DFT results

crystal, symmetry, case, method, remark, result
single Cl-for-O substitution in an amorphous oxide with cation composition In:Ga:Zn = 3:2:1, -, -, r2SCAN, a learned potential made the glass; not checked against measurements, "RMS deviation of the O vacancy filling reaction energy from its site average (source ½Cl2, q = +2 unfilled and +1 filled, electron chemical potential at the CBM) 0.55 eV"
rutile GeO2, P42/mnm, "Os on Ge's site, charge +2, atom: O with 1 Os at 1.87 Å and 2 Ge at 1.98 Å, 1.9 Å from the defect", r2SCAN ΔSCF, "such values missed their lab check; less sure, as charge may have moved towards the hole", binding-energy shift of the O 1s photoemission peak from its position in the defect-free material 1.18 eV; final-state contribution to the O 1s core-level shift relative to the perfect crystal -0.87 eV
amorphous indium gallium zinc oxide with an atomic ratio of In:Ga:Zn = 1:4:1, -, "Ga atom (with a share of the trapped electrons; neighbours O at 1.87, 1.93 and 2.01 Å; nearest metal In at 2.56 Å; 3.28 Å from the defect) at interstitial H (charge -1; as a hydroxyl; nearest metals In at 2.4 Å, Ga at 2.5 Å, Ga at 2.7 Å, In at 2.8 Å and In at 2.8 Å)", r2SCAN, "such values missed their lab check; a learned potential made the glass; metals trap two of the electrons, and in HSE06 such forms are almost never as stable as charge +1; includes a lasting rearrangement of the glass", ⁷¹Ga quadrupolar coupling constant C_Q -30.5 MHz; EFG asymmetry parameter η 0.11
m-hafnium oxide, -, "Lu-In pair (Lu_Hf–In_Hf), spin magnetic moments of 1 and 0 μB in charge states -1 and -2, respectively, metastable in charge state -1", r2SCAN, one charge is never the lowest (negative U); the pair isn't bound at some charges; depends on the cell's size; the host also self-traps holes; such energies were too low in their lab check, "vertical valence-band-to-defect transition energy, initial charge -1 0.60 eV"
β-silicon nitride, -, "interstitial C (C_i), charge state -2, free-carrier scattering neglected, defect concentration 1 × 10²⁰ cm⁻³", r2SCAN + T-matrix and Boltzmann transport, this method missed its lab check on dopants that give free carriers; the defect's scattering is probably a little low; this method makes the pure crystal's conductivity far too high, mean phonon-defect scattering rate at 2 THz (force-constant perturbation only) 2.5 ns⁻¹; mean phonon-defect scattering rate at 3 THz (force-constant perturbation only) 29 ns⁻¹; mean phonon-defect scattering rate at 4 THz (force-constant perturbation only) 51 ns⁻¹; mean phonon-defect scattering rate at 6 THz (force-constant perturbation only) 110 ns⁻¹; mean phonon-defect scattering rate at 8 THz (force-constant perturbation only) 130 ns⁻¹; mean phonon-defect scattering rate at 12 THz (force-constant perturbation only) 140 ns⁻¹
"Bi/Au(100), single adatom at a close-packed step", -, -, transition-state theory on RPBE with r2SCAN+rVV10's prefactor, "the same calculation in r2SCAN+rVV10 missed its lab check on barriers; the prefactor is assumed, and may be tenfold off", per-path rate constant for interlayer exchange down the step at 25 °C 4.3 s⁻¹; per-path rate constant for interlayer exchange down the step at 100 °C 910 s⁻¹; per-path rate constant for interlayer exchange down the step at 250 °C 410000 s⁻¹; per-path rate constant for interlayer exchange down the step at 400 °C 1.2e+07 s⁻¹
C2H5 on the (0001) surface of ruthenium precovered with 2.9 PF3 species per nm², -, simulation cell of 1.02 nm² in the surface plane, optB88-vdW//rev-vdW-DF2, the same calculation in rev-vdW-DF2 missed its lab check on clean surfaces, E_form using CH4 gas and H2 gas as references 0.74 eV; ΔE_ads relative to the clean surface (positive = weaker adsorption) -0.09 eV
alpha-cristobalite SiO2 (101) surface carrying 4.9 × 10¹⁴ single silanols/cm², -, "band of the Si-O stretch of O bonded to Al and Si (mixed with the Al-O stretch of O bonded to Al and Si; one mode per cell) at the reacting site before the step Al-O-H* + HfCl4 → Al-O-HfCl3* + HCl (earlier: AlMe3 monomer binds at O-H and loses Me as CH4, then H2O replaces the grafted group's Me with OH, releasing CH4 (twice)), lateral cell size 1.6 nm²", r2SCAN+rVV10, -, avg. bond length (stretching bonds) 1.589 angstrom; bond-parallel Cartesian force constant k∥ between the two bonded atoms 32.1 eV/Å²; proportion of the band due to the named motion 60 %
H interstitial in amorphous In-Si-O (In:Si = 5:1), -, "no. of sampled sites that can trap electrons: 18, Fermi level position: CBM", HSE06, a learned potential made the glass; not checked against measurements, proportion of sites with equilibrium charge state +1 100 %
the transition state of the gas-phase oxidative addition Pt(CH2CHCH2)2 + SiHCl3 → PtH(CH2CHCH2)2(SiCl3), -, singlet path, ωB97X-D3(BJ), -, r_Si–H (breaking bond) 1.52 angstrom; Mayer bond index of the breaking Si···H bond 0.78; length of the developing platinum–silicon bond 2.83 angstrom; MBO of the forming Pt–Si bond 0.21; length of the developing platinum–hydrogen bond 1.85 angstrom; MBO of the forming Pt–H bond 0.18
wurtzite aluminum nitride, -, "Si-Ga pair (Si_Al–Ga_Al), energetically preferred configuration in each charge state", r2SCAN, not checked against measurements, "ΔV_rel (q = +1, EF = EV) -1.3 Å^3; Ω_rel for q = +1 with EF at the conduction-band minimum 5.4 Å^3; formation energy shift per percent of tensile biaxial (001) strain, q = +1, at EF = EV 144 meV/%; strain derivative of the defect formation energy for uniaxial stress along [100] (tensile strain positive), charge state +1, EF at the VBM, minimum over defect orientations 50 meV/%; strain coefficient of the formation energy (tension positive) for uniaxial loading along [100] with free lateral relaxation, most positive over orientations, charge +1, Fermi level at EV 52 meV/%"
vapor-phase SiF2 insertion into a bond of SnCl2 producing Sn(SiClF2)Cl, -, -, PBE0-D3(BJ)//ωB97X-D3(BJ), -, ΔH_rxn at 298 K -107.6 kJ/mol
amorphous indium gallium zinc oxide with an atomic ratio of In:Ga:Zn = 2:1:1, -, "O atom (bonded to 2 In and 2 Zn; 3.97 Å from the defect) at an O vacancy holding one H (charge -1; as H on metal; the missing O was bonded to 2 In and 1 Ga; nearest metals In at 2.0 Å, In at 2.1 Å, Ga at 2.1 Å, Zn at 2.7 Å and Zn at 3.2 Å)", r2SCAN, "not checked against measurements; a learned potential made the glass; it may ionize in a larger cell; metals trap two of the electrons, and in HSE06 such forms are almost never as stable as charge +1; without the cell's charged background, about 0.2 eV higher per unit of positive charge; with the core hole its sign may differ", initial-state contribution to the O 1s binding energy shift from the average over O atoms in the defect-free film -0.43 eV; defect-induced initial-state shift in the O 1s binding energy of the same atom 0.01 eV
bulk FeF3, R-3c, etch reaction FeF3(s) + 2 CH4(g) → FeF(CH3)2(g) + 2 HF(g), RPBE//r2SCAN+rVV10, only r2SCAN+rVV10 has a lab check's verdict, overall ΔE per removed atom 3.51 eV
aqueous cleavage of the Si-C bond of SiF3-CH2SiH3 (a cluster model of SiC or SiCO) by HF with H3O⁺, -, "3 extra explicit H2O, [preassociated etchant] = 1 M, associative mechanism", PBE0-D3(BJ)/SMD//B3LYP-D4, this method missed its lab check, "Gibbs free energy of association of the separated reactants into the reactant complex at 25 °C 30.9 kJ/mol; Gibbs energy of activation for TS1 measured from the separated reactants (Si-F formation and H transfer, 25 °C) 53.5 kJ/mol; Gibbs energy of the addition intermediate at 25 °C measured from the isolated reactants 45.1 kJ/mol; Gibbs free energy change ΔG on going from the separated reactants to the second TS (Si–C scission and hydrogen transfer) at 25 °C 152.4 kJ/mol; relative Gibbs energy of the post-reaction complex (25 °C, separated reactants as zero) -26.7 kJ/mol"
amorphous indium gallium zinc oxide with an atomic ratio of In:Ga:Zn = 10:1:1, -, "O atom (bonded to 3 In at 2.10 to 2.18 Å), undefected host, quenched structure no. 6", HSE06 on r2SCAN geometries, such values missed their lab check; a learned potential made the glass, C_Q(¹⁷O) 2.48 MHz